First-principles data

With r2SCAN, we obtain for Ca₁₂MgZn₆ (No. 204) a states at the Fermi level per eV per atom of its element (Ca 3d) of 0.73 and a states at the Fermi level per eV per atom of its element (Zn 3d) of 0.004.